We ran PBEsol on a kink in the step along [-111] on the (211) surface of Mo (Im-3m) (unreconstructed, from the vicinal (15 5 8) surface with kinks 8.1 Å apart and terraces 10.6 Å wide) and found that its reduction in kink energy due to relaxation is 130 meV and its number of missing neighbors within 3.25 Å per kink, in excess of those of the straight step is 0.67.